Simulation summary

AgAlSi2As4 (No. 82) (temperature: 300, grain: 50, mass of: Ag, mass: 300.0) was studied in Boltzmann equation in the hybrid HSE06, with Ag's mass set to 300, where its mean lattice thermal conductivity in grains of 50 nm at 300 K by the Boltzmann equation in HSE06, with one element's mass changed equals 3.05 W/(m K).